{"formula": "SiH3SiH2 adsorbed on Cl-precovered Ru(0001) with 5.9 Cl atoms per nm²", "case": "slab area 1.02 × 10⁻¹⁴ cm² per cell", "xc": "rev-vdW-DF2", "remark": "this method missed its lab check on clean surfaces; an adsorbate has partly split", "formation energy with SiH4(g) and H2(g) as reference states [eV]": -2.79}
{"formula": "NH2NH(ads) on Ir(211) with an initial EtCp coverage of 1.6 per nm²", "case": "slab area 1.82 × 10⁻¹⁴ cm² per cell", "xc": "rev-vdW-DF2", "shortest adsorbate-to-substrate N–Ir bond distance [Å]": 2.00, "N–H bond length in the adsorbate [Å]": 1.03, "intramolecular N–N bond length of the adsorbed species [Å]": 1.45}
{"formula": "amorphous In-Ga oxide (In:Ga = 1:5)", "case": "O atom (neighbours Ga at 1.86 Å (which has 4 O), Ga at 1.87 Å (4 O), Ga at 1.94 Å (5 O)), defect-free, quenched sample 3, 1 eV broadening, energy scale calibrated to ZnO's measured peak", "xc": "r²SCAN with a full core hole", "remark": "such values missed their lab check; a learned potential made the glass", "O K-edge absorption threshold (taken at a cross-section of 0.25 Mb) [eV]": 532.79, "centroid energy of the O K-edge absorption spectrum between 528 and 548 eV [eV]": 538.73, "energy of the 1st of 3 peaks in the oxygen K-edge X-ray absorption spectrum [eV]": 534.5, "O K-edge photoabsorption peak location (no. 2 of 3) [eV]": 536.3, "position of the 3rd of 3 oxygen K-edge X-ray absorption peaks [eV]": 538.2}
{"formula": "reaction Al(EtCp)* → Al* + (EtCp)* on Al/Ru-terminated RuAl(110)", "xc": "harmonic transition-state theory on rev-vdW-DF2", "remark": "this method missed its lab check on barriers; the barrier may be too low, as DFT didn't follow the whole path; DFT didn't follow the whole path", "base-10 logarithm of the forward reaction rate constant in s⁻¹ at 200 °C": 7.5, "base-10 logarithm of the forward reaction rate constant in s⁻¹ at 300 °C": 8.4, "base-10 logarithm of the forward reaction rate constant in s⁻¹ at 400 °C": 9.0, "log10 of the reverse rate coefficient in s⁻¹ per surface site at 300 °C, for unit coverages of the reacting species": 6.3, "common logarithm of the reaction probability per molecule striking the surface from the gas at 300 °C": 0.0}
{"formula": "3C-silicon carbide", "case": "substitutional Ag impurity at the Si site, μ_tot(q = +1) = 2 μB, μ_tot(q = 0) = 3 μB", "xc": "r²SCAN + one-dimensional multiphonon theory with HSE06 coupling", "remark": "the carrier changes its orbital on the way; from an extrapolated curve; such values missed their lab check badly, and real capture can be far faster", "hole capture cross section by direct multiphonon emission at room temperature for the defect in charge state 0 [cm²]": 1.7e-15}
{"formula": "otherwise H-terminated Si(110)", "case": "reaction F* + H* → HF(g) (recombinative desorption) at two top atoms that face each other across a trough (Si-F and Ge-H), slab model with a 1.25 nm² lateral cell", "xc": "rev-vdW-DF2//r²SCAN+rVV10", "remark": "not checked against measurements", "reaction energy with products at infinite separation [eV]": 2.90, "reaction energy with products still adsorbed [eV]": 2.52, "energy required to desorb the gaseous product [eV]": 0.39}
{"formula": "surface-hydroxylated bixbyite-structured In2O3(111) bearing 3.4 bridge-bonded OH per nm²", "case": "surface In atom (bonded to 5 O; 1.5 Å below the adsorbate-free surface's top heavy atom) beside the adsorbed product of the step O-H* + AlCl3 → O-AlCl2* + HCl, adsorption density 0.56 nm⁻²", "xc": "HSE06 ΔSCF on r²SCAN+rVV10 geometries", "remark": "its lab check passed, but had no case like this; the product may have lower forms", "In 3d5/2 relative binding energy (substrate line set to zero) [eV]": 0.56}
{"formula": "a free-standing (110) film of 2 cation layers cut from tetragonal (P42/nmc) Hf0.5Zr0.5O2", "case": "indexed on a 3.6 × 3.6 × 5.2 Å cell, Hf and Zr in alternate planes, in-plane lattice relaxed, with areas as cut, bare", "xc": "r²SCAN+rVV10", "remark": "not checked against measurements; the film left that phase as it relaxed, and what it became depends on the search", "average bond length in cation layer 1 from the surface (averaged over both surfaces) [Å]": 2.049}